La2Rh4Ge3 in Cmce, No. 64 | r²SCAN | average partial charge on lanthanum by Bader partitioning 1.46 e | average partial charge on rhodium by Bader partitioning -0.71 e | average partial charge on germanium by Bader partitioning -0.03 e
Ga4Te3 in Pnnm | r2SCAN+rVV10 | average partial charge on gallium by Bader partitioning 0.44 e | average partial charge on tellurium by Bader partitioning -0.58 e
Pd5Au2Zn in I4/mmm, No. 139 | r²SCAN | average partial charge on palladium by Bader partitioning -0.04 e | average partial charge on gold by Bader partitioning -0.25 e | average partial charge on zinc by Bader partitioning 0.67 e
Ba2ZnS3 in Pnma, No. 62 | r2SCAN+rVV10 | average partial charge on barium by Bader partitioning 1.47 e | average partial charge on zinc by Bader partitioning 0.87 e | average partial charge on sulfur by Bader partitioning -1.27 e
NaOsCl5 in C2/c, No. 15 | r2SCAN+rVV10 | average partial charge on sodium by Bader partitioning 0.89 e | average partial charge on osmium by Bader partitioning 1.52 e | average partial charge on chlorine by Bader partitioning -0.48 e
Nb5Ga2Al in I4/mcm | r²SCAN | average partial charge on niobium by Bader partitioning 0.46 e | average partial charge on gallium by Bader partitioning -0.94 e | average partial charge on aluminum by Bader partitioning -0.41 e
Sc3NiAl3Sn2 in P-62m, No. 189 | r²SCAN | average partial charge on scandium by Bader partitioning 1.47 e | average partial charge on nickel by Bader partitioning -2.83 e | average partial charge on aluminum by Bader partitioning 0.89 e | average partial charge on tin by Bader partitioning -2.13 e
Ga2AlSb3 in I-4m2, No. 119 | r2SCAN+rVV10 | average partial charge on gallium by Bader partitioning 0.38 e | average partial charge on aluminum by Bader partitioning 1.81 e | average partial charge on antimony by Bader partitioning -0.86 e
Ba2Ag3Ga4Al in P-4m2, No. 115 | r²SCAN | average partial charge on barium by Bader partitioning 1.25 e | average partial charge on silver by Bader partitioning -0.62 e | average partial charge on gallium by Bader partitioning -0.34 e | average partial charge on aluminum by Bader partitioning 0.72 e
BaSn2Cl6 in C2/m | r2SCAN+rVV10 | average partial charge on barium by Bader partitioning 1.65 e | average partial charge on tin by Bader partitioning 1.30 e | average partial charge on chlorine by Bader partitioning -0.71 e
VNi2Ir in I-4m2, No. 119 | r²SCAN | average partial charge on vanadium by Bader partitioning 1.27 e | average partial charge on nickel by Bader partitioning -0.13 e | average partial charge on iridium by Bader partitioning -1.02 e
La6Sb2Te3Se in C2/m, No. 12 | r2SCAN+rVV10 | average partial charge on lanthanum by Bader partitioning 1.54 e | average partial charge on antimony by Bader partitioning -1.72 e | average partial charge on tellurium by Bader partitioning -1.41 e | average partial charge on selenium by Bader partitioning -1.56 e
La4Ga2C in I4/mmm | r²SCAN | average partial charge on lanthanum by Bader partitioning 1.34 e | average partial charge on gallium by Bader partitioning -1.69 e | average partial charge on carbon by Bader partitioning -1.98 e
Mg5TiPd6 in Cmmm, No. 65 | r²SCAN | average partial charge on magnesium by Bader partitioning 1.58 e | average partial charge on titanium by Bader partitioning 1.50 e | average partial charge on palladium by Bader partitioning -1.57 e
Zr3Mn2In3 in P-62m, No. 189 | r²SCAN | average partial charge on zirconium by Bader partitioning 1.14 e | average partial charge on manganese by Bader partitioning -0.78 e | average partial charge on indium by Bader partitioning -0.63 e
TiRh5 in Cmmm | r²SCAN | average partial charge on titanium by Bader partitioning 1.56 e | average partial charge on rhodium by Bader partitioning -0.31 e
Zr2Zn2Sn in Cmmm, No. 65 | r²SCAN | average partial charge on zirconium by Bader partitioning 1.16 e | average partial charge on zinc by Bader partitioning -0.70 e | average partial charge on tin by Bader partitioning -0.93 e
Ca3Mg2Al in Cmmm, No. 65 | r²SCAN | average partial charge on calcium by Bader partitioning 1.23 e | average partial charge on magnesium by Bader partitioning -0.84 e | average partial charge on aluminum by Bader partitioning -2.00 e
LiCr(PO4)(OH) in P-1, No. 2 | r2SCAN+U | average partial charge on lithium by Bader partitioning 0.91 e | average partial charge on chromium by Bader partitioning 1.97 e | average partial charge on hydrogen by Bader partitioning 0.61 e | average partial charge on phosphorus by Bader partitioning 3.89 e | average partial charge on oxygen by Bader partitioning -1.48 e
YCu2Br6 in C2/c | r2SCAN+U+rVV10 | average partial charge on yttrium by Bader partitioning 2.09 e | average partial charge on copper by Bader partitioning 0.64 e | average partial charge on bromine by Bader partitioning -0.56 e
C12H12CdI2N6 in P-1, No. 2 | r2SCAN+rVV10 | average partial charge on cadmium by Bader partitioning 1.02 e | average partial charge on carbon by Bader partitioning 0.48 e | average partial charge on nitrogen by Bader partitioning -1.13 e | average partial charge on hydrogen by Bader partitioning 0.09 e | average partial charge on iodine by Bader partitioning -0.53 e
BiCdNpO6 in P-31c, No. 163 | r²SCAN | average partial charge on bismuth by Bader partitioning 2.10 e | average partial charge on cadmium by Bader partitioning 1.37 e | average partial charge on neptunium by Bader partitioning 2.90 e | average partial charge on oxygen by Bader partitioning -1.06 e
La3RhIrPtSn3 in P-6, No. 174 | r²SCAN | average partial charge on lanthanum by Bader partitioning 1.48 e | average partial charge on rhodium by Bader partitioning -1.07 e | average partial charge on iridium by Bader partitioning -1.63 e | average partial charge on platinum by Bader partitioning -1.50 e | average partial charge on tin by Bader partitioning -0.08 e
Ba2Pd2Sb in C2/c, No. 15 | r2SCAN+rVV10 | average partial charge on barium by Bader partitioning 1.18 e | average partial charge on palladium by Bader partitioning -0.80 e | average partial charge on antimony by Bader partitioning -0.77 e
Ta2NiB2 in P4/mbm, No. 127 | r²SCAN | average partial charge on tantalum by Bader partitioning 1.42 e | average partial charge on nickel by Bader partitioning -0.43 e | average partial charge on boron by Bader partitioning -1.20 e
BaMgBiH in P3m1, No. 156 | r2SCAN+rVV10 | average partial charge on barium by Bader partitioning 1.34 e | average partial charge on magnesium by Bader partitioning 1.52 e | average partial charge on bismuth by Bader partitioning -2.05 e | average partial charge on hydrogen by Bader partitioning -0.81 e
ScAl(BO3)2 in R-3, No. 148 | r²SCAN | average partial charge on scandium by Bader partitioning 2.19 e | average partial charge on aluminum by Bader partitioning 2.61 e | average partial charge on boron by Bader partitioning 2.43 e | average partial charge on oxygen by Bader partitioning -1.61 e
KCu3S2 in C2/m, No. 12 | r²SCAN | average partial charge on potassium by Bader partitioning 0.81 e | average partial charge on copper by Bader partitioning 0.38 e | average partial charge on sulfur by Bader partitioning -0.97 e
VIr in Cmmm, No. 65 | r²SCAN | average partial charge on vanadium by Bader partitioning 1.20 e | average partial charge on iridium by Bader partitioning -1.20 e
RbK3Cd2H8 in P-3m1 | r²SCAN | average partial charge on rubidium by Bader partitioning 0.80 e | average partial charge on potassium by Bader partitioning 0.84 e | average partial charge on cadmium by Bader partitioning 0.48 e | average partial charge on hydrogen by Bader partitioning -0.53 e
Ca3Ag2In4 in C2/m, No. 12 | r²SCAN | average partial charge on calcium by Bader partitioning 1.37 e | average partial charge on silver by Bader partitioning -0.84 e | average partial charge on indium by Bader partitioning -0.61 e
LaPdCuAl2 in P4/nmm, No. 129 | r²SCAN | average partial charge on lanthanum by Bader partitioning 1.50 e | average partial charge on palladium by Bader partitioning -1.67 e | average partial charge on copper by Bader partitioning -1.97 e | average partial charge on aluminum by Bader partitioning 1.07 e